tetragonal Co₂FeAl (110) (P4/mmm, tetragonal), top layer Co₂FeAl, then Co₂FeAl by r2SCAN meta-GGA -> Δz of surface Co (positive away from the slab center) -0.03 Å, Δz of surface Fe (positive away from the slab center) -0.05 Å, Δz of surface Al (positive away from the slab center) 0.06 Å
clinopyroxene CaZnGe2O6 (C2/c), Zn on Ca's site, in the growth that favours it most by r2SCAN with HSE06 band edges -> defect formation energy E^f for a mid-gap Fermi level 0.66 eV
perovskite-type SmRh₃B (110), top layer a half layer of Rh, then SmRhB by r2SCAN meta-GGA -> electron work function 3.89 eV
Ca3BN3 (P4/mmm), S on N's site, site 1c at 0.5 0.5 0 by HSE06 hybrid DFT -> donor level (0/1+) above Ev 1.30 eV, donor level (0/1+) below Ec 0.02 eV